Computed values

HfZr4Zn3 (No. 123), substitutional vanadium impurity at the Zr site (next to 4 Hf, 4 Zn and 4 Zr), 1 of 16 replaced / PBEsol / average DOS within approximately ±0.4 eV of the Fermi level: 0.846 states/eV per atom / spin polarization around the Fermi energy: 0.37 %
Cu6InSi (No. 25) / GAM / average DOS within approximately ±0.4 eV of the Fermi level: 0.285 states/eV per atom
beta-NbPt3 / rev-vdW-DF2 / average DOS within approximately ±0.4 eV of the Fermi level: 0.534 states/eV per atom
CaMg2Co9 (No. 166), neutral Mg vacancy (V_Mg), supercell of 36 atoms / r2SCAN / average DOS within approximately ±0.4 eV of the Fermi level: 0.793 states/eV per atom / spin polarization around the Fermi energy: -66.01 % / total spin moment per cell: 45.22 μ_B / highest spin magnetic moment among all atomic sites: 1.937 μ_B
Co4Pt5Ni4 (No. 2), substitutional Ga impurity at the Co site (Ga_Co), 1 of 8 replaced / PBEsol / average DOS within approximately ±0.4 eV of the Fermi level: 1.177 states/eV per atom / spin polarization around the Fermi energy: -52.72 % / total spin moment per cell: 20.61 μ_B / highest spin magnetic moment among all atomic sites: 1.871 μ_B
Cu3AsS4 (No. 215) / HSE06 / average DOS within approximately ±0.4 eV of the Fermi level: 0.125 states/eV per atom
Ga3BN2As2 (No. 8) / vdW-DF-cx / average DOS within approximately ±0.4 eV of the Fermi level: 0.060 states/eV per atom
RhPtGe (No. 216), neutral Pt vacancy (V_Pt), supercell of 24 atoms / PBEsol / average DOS within approximately ±0.4 eV of the Fermi level: 0.404 states/eV per atom
Ba2HfFeO6 (Fm-3m), neutral Ba vacancy, 30-atom cell / r2SCAN / average DOS within approximately ±0.4 eV of the Fermi level: 0.147 states/eV per atom / spin polarization around the Fermi energy: 68.88 % / total spin moment per cell: 10 μ_B / highest spin magnetic moment among all atomic sites: 3.161 μ_B
Ta2CN (No. 187) / PBEsol / average DOS within approximately ±0.4 eV of the Fermi level: 0.498 states/eV per atom
Mn3As (No. 11) / r2SCAN+rVV10 (remark: doubtful: the run may have ended in a false, metastable or unconverged electronic or spin state) / average DOS within approximately ±0.4 eV of the Fermi level: 0.541 states/eV per atom / spin polarization around the Fermi energy: -37.13 %
La3IrAu (No. 63) / PBEsol / average DOS within approximately ±0.4 eV of the Fermi level: 0.940 states/eV per atom
Co3N (tricobalt nitride) (No. 182) / PBEsol / average DOS within approximately ±0.4 eV of the Fermi level: 1.246 states/eV per atom / spin polarization around the Fermi energy: -42.99 % / highest spin magnetic moment among all atomic sites: 0.841 μ_B
HfTi3C2N2 (No. 123), substitutional Ru impurity at the Ti site (Ru_Ti) (next to 4 C and 2 N), 1 of 12 replaced / LDA / average DOS within approximately ±0.4 eV of the Fermi level: 0.354 states/eV per atom
AlB2-type NbB2 (P6/mmm), neutral H interstitial, 24-atom cell / SCAN / average DOS within approximately ±0.4 eV of the Fermi level: 0.311 states/eV per atom
Ca2Rh4AlSi3 (No. 115) / HSE06 / average DOS within approximately ±0.4 eV of the Fermi level: 0.326 states/eV per atom
Ti4TaMo3C6 (No. 1) / r2SCAN / average DOS within approximately ±0.4 eV of the Fermi level: 0.416 states/eV per atom / mixing enthalpy with respect to C2/m Ti2Ta2C3 and C2/m Ti2Mo2C3: 1.743 meV/atom
Ti3Pt2Ga (No. 123), substitutional Hg impurity at the Ga site (Hg_Ga), 1 of 4 replaced / PBEsol / average DOS within approximately ±0.4 eV of the Fermi level: 0.956 states/eV per atom
Hf6CoP2 (P31m), Ta substituting for Hf (14-fold site), 1 in 18 / r2SCAN+SOC / average DOS within approximately ±0.4 eV of the Fermi level: 0.626 states/eV per atom
La2IrPt3Ga4 (C222), Si substituting for Ga (site 3 of 3), 1 in 12 / PBEsol / average DOS within approximately ±0.4 eV of the Fermi level: 0.556 states/eV per atom
ZnPb3Si2 (No. 224) / PBEsol (remark: doubtful) / average DOS within approximately ±0.4 eV of the Fermi level: 0.504 states/eV per atom
Ca4Rh4SnSi2GeN4 (No. 6) / PBEsol / average DOS within approximately ±0.4 eV of the Fermi level: 0.235 states/eV per atom / frequency of the highest optical mode at Γ in the computed cell: 924.9 cm^-1 / mixing enthalpy with respect to P21/m Ca2Rh2SiGeN2 and P21/m Ca2Rh2SnSiN2: 3.499 meV/atom
Hf2CrB6 (No. 162), substitutional Ti impurity at the Hf site (Ti_Hf), 1 of 6 replaced / HSE06 / average DOS within approximately ±0.4 eV of the Fermi level: 0.140 states/eV per atom / spin polarization around the Fermi energy: 41.16 % / total spin moment per cell: 7.36 μ_B / highest spin magnetic moment among all atomic sites: 2.724 μ_B
ScNb2Si2 (No. 127) / PBEsol / average DOS within approximately ±0.4 eV of the Fermi level: 0.478 states/eV per atom
Sc3Cu2Ga9 (Immm), Y substituting for Sc (next to 12 Ga), 11.1% Y / HSE06 / average DOS within approximately ±0.4 eV of the Fermi level: 0.290 states/eV per atom
CaRhGeSi2 (No. 107), neutral Ge vacancy (V_Ge), supercell of 25 atoms / rMS-RPBEl / average DOS within approximately ±0.4 eV of the Fermi level: 0.402 states/eV per atom
Zr2Ru12Si7 (P-6), neutral Zr interstitial, 42-atom cell / SOGGA / average DOS within approximately ±0.4 eV of the Fermi level: 0.717 states/eV per atom
LaCoAs2 (No. 129) / r2SCAN+rVV10 / average DOS within approximately ±0.4 eV of the Fermi level: 0.580 states/eV per atom / spin polarization around the Fermi energy: 5.99 % / highest spin magnetic moment among all atomic sites: 0.816 μ_B
Sr2MgAu3Ga4 (No. 115) / HSE06 / average DOS within approximately ±0.4 eV of the Fermi level: 0.408 states/eV per atom
NpCuPO (P4/nmm), Lu substituting for Np, 1 in 8 / r2SCAN / average DOS within approximately ±0.4 eV of the Fermi level: 0.353 states/eV per atom / spin polarization around the Fermi energy: 55.02 % / total spin moment per cell: 21.23 μ_B / highest spin magnetic moment among all atomic sites: 2.870 μ_B
Y6As5Bi (No. 12), neutral H at an interstitial site (H_i), supercell of 36 atoms / MS-B86bl / average DOS within approximately ±0.4 eV of the Fermi level: 0.140 states/eV per atom
RhHg2 (No. 123), substitutional Zn impurity at the Hg site (Zn_Hg), 1 of 16 replaced / r2SCAN+SOC / average DOS within approximately ±0.4 eV of the Fermi level: 0.384 states/eV per atom